| Compound | Space group | Theory | Density of states within about 0.2 eV of the Fermi level [states/eV per atom] | Shear modulus (Hill average) [GPa] | Young's modulus (Hill average) [GPa] | Elastic constant C11 [GPa] | Elastic constant C12 [GPa] | Elastic constant C13 [GPa] |
|---|---|---|---|---|---|---|---|---|
| MgAl2As2 | R-3m, #166 | PBE | 0.054 | 34.22 | 86.25 | 113.3 | 33.54 | 32.76 |